r2SCAN gives cubic RbZnSb (P213) a formation energy from the elements of -0.41 eV atom⁻¹. HSE06 gives BaMg5Sb4 (P-3m1) a calculated band-gap energy of 0.83 eV.